Calculated properties

Within HSE06, N substituting for C in Ti2GaC [R3m] (1 in 7) is found to have an energy of substitution of -1.83 eV.
Ni replacing Au (4-fold site) in BaAu2GaAl intermetallic [#67] (1 in 12) was studied in HSE06, where its DOS near E_F (about ±0.4 eV) equals 0.456 states/eV per atom.
Within r2SCAN, Sb replacing Ta in tantalum tungsten nitride TaWN [#129] (1 in 8) (remark: doubtful) is found to have an energy of substitution of 5.46 eV.
The (100) surface of Ti2Bi intermetallic [#139] (6.1 Å film) was studied in r²SCAN+SOC, where its work function φ equals 4.04 eV.
Within HSE06, Bi replacing Ge (next to 6 Te) in Sn2Ge4SeTe5 [#6] (1 in 8) is found to have a theoretical highest occupied to lowest unoccupied eigenvalue gap of 0.000 eV.
Within PBEsol, Ga replacing Mn in a sheet of vanadium manganese telluride VMn3Te8 (1 in 9) (remark: doubtful) is found to have a total magnetic moment per cell of 24.69 μ_B.
Within r2SCAN, the magnesium zinc vanadium oxide MgZn2V2O8 [#12] is found to have a ΔE_f of -2.36 eV per atom.
Within rSCAN, the Li3SbO4 (110) surface [#13] (7.6 Å film) (remark: doubtful: it includes the strain energy of another functional's geometry) is found to have a surface energy of 1.70 J/m².
Mg replacing Al (11-fold site) in Cu2Al3 intermetallic [#164] (1 in 18) was studied in r2SCAN, where its a equals 4.119 Å, its cell length c equals 5.000 Å, its mean distance between the dopant and its 11 nearest neighbours equals 2.761 Å and its volume change per atom equals 0.984 %.
Within PBEsol, the magnesium actinium oxide MgAc2O4 [#139] is found to have a conduction-band effective mass of 0.48 m0.
Within HSE06, the (11-20) surface of HgSnSe [P3m1] (10.3 Å film) is found to have a theoretical band gap E_g of 1.37 eV.
Within PBEsol+SOC, the iron oxide FeO [#225] is found to have a theoretical band gap E_g of 0.00 eV.
the ordered Mg0.5Hg0.5Te (100) surface [#31] (11.5 Å film) was studied in SCAN+rVV10, where its conduction band minimum below the vacuum level equals 4.05 eV.
Within HSE12, the (10-10) surface of ScPd4Ga2Al [R-3m] (3.8 Å film) (remark: doubtful: it includes the strain energy of another functional's geometry) is found to have a surface energy of 1.43 J/m².
the lithium iridium oxide Li4IrO5 [#87] was studied in PBEsol, where its C33 equals 334.9 GPa, its C44 equals 76.56 GPa and its Hill-averaged Poisson ratio equals 0.210.
Ge replacing As (8-fold site) in cesium magnesium arsenide CsMg4As3 [#123] (1 in 12) was studied in r2SCAN, where its energy of substitution equals 2.04 eV.